DFT results

With GGA-PBEsol, we obtain for Se substituting for I in Cs2FI (P4/mbm) (1 in 8) a net spin magnetisation per cell of 1 μ_B and a highest spin moment of any atom of 0.712 μ_B.
With vdW-DF-cx, we obtain for NiAl3 (R-3m) a density of states within about 0.2 eV of the Fermi energy of 0.313 states/eV per atom.
Calculations on a Cu atom occupying a Li lattice site (site 4 of 6) in Li₁₁Mg (P6̄m2) (1 in 44) with PET-OMAD-S (machine-learned potential) yield a substitutional energy of 0.44 eV.
With GGA-PBEsol, we obtain for N substituting for O (site 2 of 3) in Ta2O5 (Pmmn) (5% N) a net spin magnetisation per cell of 1 μ_B and a highest spin moment of any atom of 0.506 μ_B.